DFT results

hexagonal V₄AuSiC₂ in P6̄m2 | PET-MAD-S 1.6 (machine-learned potential) | incompressibility 192 GPa
CuGeAsSe in R3m | DFT (PBEsol) | incompressibility 72 GPa
cubic lanthanum yttrium selenide La₃YSe₄ in Pm3̄m | DFT (PBEsol) | incompressibility 80 GPa
tetragonal Ir₄PdAuZn₆ intermetallic in I4/mmm | PET-MAD-S 1.6 (machine-learned potential) | incompressibility 174 GPa